DFT results

| compound | system | theory | remark | result |
|---|---|---|---|---|
| hydroxylated (101) surface of α-cristobalite SiO2, 4.9 OH nm⁻², all single silanols | reaction Hf-O-H* + GaMe3 → Hf-O-GaMe2* + CH4 (next cycle's ligand exchange; following O-H* + HfCl4 → O-HfCl3* + HCl and then O-HfCl3* + H2O → O-HfCl2(OH)* + HCl and then O-HfCl2(OH)* + H2O → O-HfCl(OH)2* + HCl and then O-HfCl(OH)2* + H2O → O-Hf(OH)3* + HCl; the grafted Hf is bonded to one O and one OH of the surface), 1.63 nm² supercell | r²SCAN+rVV10 | this method missed its lab check on barriers | E_a (relative to the adsorbed state) 0.74 eV; ΔE‡ measured from the infinitely separated reactants -0.15 eV; reverse barrier from the adsorbed products 1.44 eV; overall activation energy, largest rise from any state to a later one, with desorption included 0.74 eV |
| the reaction Al(CH3)2I* → Al(CH3)I* + CH3* on Mo(111) | - | rev-vdW-DF2 | this method puts whole depositions too far uphill | surface reaction energy ΔE, each adsorbate in its own cell 0.04 eV |
| amorphous In-Ga oxide (In:Ga = 3:1) | O atom (bonded to 3 Ga; 3.66 Å from the defect) at interstitial H (charge +1; as a hydroxyl; nearest metals Ga at 2.4 Å, In at 2.5 Å, Ga at 2.5 Å, In at 2.6 Å and In at 3.3 Å) | DFT-r2SCAN | not checked against measurements; a learned potential made the glass; without the cell's charged background, about 0.2 eV higher per unit of positive charge; with the core hole its sign may differ | O 1s binding energy shift in the initial-state approximation, relative to the O mean in the pristine film 0.07 eV; O 1s binding energy shift in the initial-state approximation, relative to the same atom without the defect 0.03 eV |
| gaseous LaCl2⁻ | singlet, anion of: lanthanum dichloride | PBE0-D3(BJ)//ωB97X-D3(BJ) | - | electronic energy difference (triplet minus singlet) 0.08 eV |
| a free-standing (210) film of 16 cation layers cut from rock salt (Fm-3m) MgO | 2×1 cell, with 2 H2O taken up on each face per 39 Å² cell | r²SCAN+rVV10 | not checked against measurements; sensitive to the arrangement of H; the k-mesh can miss a band edge | two-surface average ionization energy (IE) 5.11 eV; χ (mean of both faces) 1.02 eV; calculated band gap (counting any surface states) 4.09 eV |
| extra H atom at an interstitial site near the amorphous HfO2/amorphous InGa3Zn2O8 interface | 0.9 Å into the amorphous InGa3Zn2O8 from interface 1, bonded to 1 O at charge +1, bonded to 1 O at charge -1, Fermi level at the VBM of amorphous InGa3Zn2O8, against H2 molecules | DFT-r2SCAN | one site in one model; includes a wider rearrangement of the stack; the H stays a proton, with its electrons on the stack's own atoms; not checked against measurements | ΔE_f, charge state 0 1.45 eV; ΔE_f, charge state -1 3.36 eV |
| amorphous InGaZnO4 (cooled at 270 K/ps) | O vacancy holding one H (charge 0; as H on metal; the missing O was bonded to 1 In, 1 Ga and 2 Zn; nearest metals Zn at 1.7 Å, In at 2.1 Å, Ga at 2.3 Å, Zn at 2.4 Å and In at 3.4 Å) | DFT-r2SCAN | not checked against measurements; a learned potential made the glass; it may ionize in a larger cell; this form is never the stable one in HSE06 | RMS field spread σ_B of the whole In, Ga and H EPR hyperfine pattern about its center of gravity 195.5 mT; second-moment width √M_2 of the full In, Ga and H ESR hyperfine envelope omitting the nucleus with the largest share of M_2 60.1 mT; effective fraction of the ~170-atom cell over which the spin is delocalised (participation ratio) 0.056 |
| Cl-Si(100)(2×1) with one Si-Cl bond on each dimer atom | one impact of a neutral 25 eV Ar atom, incident along the normal, aimed at a point 0.1 Å from the middle of the widest gap between the top atoms, on a line that passes 1.90 Å from Si 1.2 Å below the top and 0.15 Å from Si 2.5 Å below the top, slab at 0 K, depths below the host's highest atom, negative above it | r²SCAN molecular dynamics | one trajectory, not a mean | lattice kinetic energy of the slab at time 556 fs 2.29 eV |
| an adlayer of Cp on Ir(211) | 1.09 nm² cell | rev-vdW-DF2 | - | work function of the adsorbate-covered surface at 3.7 per nm² 3.67 eV; average net Bader charge on each adsorbate at 3.7 nm^-2 -0.30 e |
| reaction Ru(CH3C(O)CHC(CH2)O)(acac)(CO)2* → Ru(acac)(CO)2* + CH3C(O)CHC(CH2)O* on Ru(0001) precovered with 15.7 Si per nm² | 1.59 nm² cell, acac: acetylacetonate | r²SCAN+rVV10//rev-vdW-DF2 | the same calculation in rev-vdW-DF2 missed its lab check on clean surfaces' barriers; the search may have missed a lower arrangement of the layer; the barrier may be far too high, as the top wasn't joined to the reactant; no saddle, as the path falls straight to the products; further bonds break past the saddle | energy of the highest point on the proposed reaction path with respect to the isolated adsorbed products 2.47 eV |
| lone Ag adatom at an A-type step edge on the Ag(111) surface | - | RPBE | the same calculation in r2SCAN+rVV10 missed its lab check on metal adatoms | adsorption energy at the base of the step, with respect to an isolated atom (negative means binding) -1.875 eV |
| O_i in a-In-Ga-Zn-O (In:Ga:Zn = 10:1:1) | where the defect of charge 0 is a peroxide species, first O coordinated to Ga at 1.87 Å and In at 2.24 Å, second to In at 2.21 and 2.30 Å, E_F at the bottom of the conduction band, with respect to 1/2 O2 | HISS | a learned potential made the glass; not checked against measurements, and a related check on crystals missed; one site in one model | ΔE_f (charge 0) 0.76 eV; ΔE_f (charge -2) -0.61 eV |